Calculated properties

TiSHBr in R3m
functional: HSE06+BSE
Eb (lowest direct exciton): 0.295 eV
EX (lowest bright state): 1.903 eV
onset energy of strong light absorption (abs. coeff. 10/μm): 1.801 eV

Co4WNb5 in P4/mmm, +1.5% strain along [001], no Poisson relaxation
functional: optB86b-vdW
DOS within ~0.2 eV of EF: 1.192 states/eV per atom

CuPd3Fe in Cmcm
functional: DFT-HSE06
ΔEf: -0.33 eV atom⁻¹

Ag2TeCl6 in R3, R3 configuration, 33% heteroatomic pairs
functional: PET-OMAD-S+D3(BJ) (machine-learned potential)
ΔEf: -0.52 eV atom⁻¹

C5H7N11O6 in P-1, at a pressure of 1 GPa
functional: rVV10
calculated bandgap energy: 1.56 eV

InPdCoHf in P4/nmm
functional: DFT (LDA)
remark: doubtful: it includes the strain energy of another functional's geometry
ΔE relative to the F-43m configuration: -59.42 meV per atom

V2Ta2NiCo6 in P3m1, -3% (0001) biaxial strain
functional: r2SCAN+rVV10
DOS within ~0.4 eV of EF: 0.762 states/eV per atom
strain energy: 36.03 meV per atom
average in-plane normal stress (+ tensile, − compressive): -16.25 GPa

VHfMo2N4 in R3m
functional: SevenNet-l3i5 (machine-learned potential)
atomic volume: 10.2 A^3/atom